| Compound | Space group | Method | Remark | Formation energy [eV atom⁻¹] |
|---|---|---|---|---|
| Ge2PtSe5S | Cm | rVV10 | - | -0.2 |
| CsF$_{6}$Os | R-3m, No. 166 | DFT-PBEsol | - | -2.2 |
| BiNbO4 | Cmc21 | r2SCAN+D3(BJ) | doubtful: it includes the strain energy of another functional's geometry | -2.3 |
| Ca$_{2}$Pd$_{2}$Si | Immm, No. 71 | SG4 | doubtful: it includes the strain energy of another functional's geometry | -0.7 |